{"compound": "(001)-oriented BaCuBSe3 surface", "space_group": "C2/m, monoclinic", "system": "t_film = 21.2 Å", "method": "hybrid DFT (HSE06)", "electron affinity (EA) [eV]": 3.09}
{"compound": "Ag2CdSiS2Se2", "space_group": "Fmm2", "system": "(110) surface, 11.3 Å film", "method": "DFT (r2SCAN)", "electron affinity (EA) [eV]": 4.74}
{"compound": "(001)-oriented KAuS3 surface", "space_group": "C2/c, monoclinic", "system": "t_film = 13.8 Å", "method": "DFT (PBEsol)", "electron affinity (EA) [eV]": 3.23}
{"compound": "(11-20)-oriented Ba2AuN surface", "space_group": "R-3m, rhombohedral", "system": "t_film = 18.0 Å", "method": "HSE12s+SOC", "electron affinity (EA) [eV]": 1.91}
{"compound": "CrSeBr", "system": "sulfur-on-selenium substitution in a sheet, 1 in every 12 substituted", "method": "r2SCAN+rVV10", "electron affinity (EA) [eV]": 5.67}
{"compound": "(110)-oriented Sr3Al2Ge4 surface", "space_group": "C2/m, monoclinic", "system": "t_film = 7.9 Å", "method": "HSE12", "electron affinity (EA) [eV]": 2.84}
{"compound": "(100)-oriented PtSiS surface", "space_group": "Pca21, orthorhombic", "system": "t_film = 8.6 Å", "method": "hybrid DFT (HSE06)", "electron affinity (EA) [eV]": 4.59}
{"compound": "(010)-oriented Ba2InPbP surface", "space_group": "P21/m, monoclinic", "system": "t_film = 4.7 Å", "method": "DFT (r2SCAN)", "electron affinity (EA) [eV]": 1.91}
{"compound": "(110)-oriented ZrO2 surface", "space_group": "C2/m, monoclinic", "system": "t_film = 9.0 Å", "method": "TASK", "electron affinity (EA) [eV]": 1.77, "measured": "ZrO2 (phase not stated): electron affinity 2.5 eV"}
{"compound": "(110)-oriented K2NiF6 surface", "space_group": "Fm-3m, cubic", "system": "t_film = 11.4 Å", "method": "PBEsol+U", "electron affinity (EA) [eV]": 6.34}
{"compound": "(100)-oriented Ag3AsS4 surface", "space_group": "I-42m, tetragonal", "system": "t_film = 14.1 Å", "method": "r2SCAN+D3(BJ)-ATM", "electron affinity (EA) [eV]": 5.00}
{"compound": "(001)-oriented wolframite-type ZnMoO4 surface", "system": "t_film = 7.3 Å", "method": "DFT (r2SCAN)", "electron affinity (EA) [eV]": 5.23}
{"compound": "SbSe2", "space_group": "C2/m, monoclinic", "system": "isolated sheet, number of layers: 4", "method": "TASK", "electron affinity (EA) [eV]": 3.36}
{"compound": "(11-20)-oriented Sn2GeSe3 surface", "space_group": "P3m1, trigonal", "system": "t_film = 6.2 Å", "method": "hybrid DFT (HSE06)", "electron affinity (EA) [eV]": 3.93}
{"compound": "CuBiO3", "space_group": "P21/c", "system": "(001) surface, 12.6 Å film", "method": "DFT (r2SCAN)", "electron affinity (EA) [eV]": 4.88}
{"compound": "(11-20)-oriented Cd4ZnSSe4 surface", "space_group": "R3m, rhombohedral", "system": "t_film = 4.2 Å", "method": "HISS", "electron affinity (EA) [eV]": 3.43}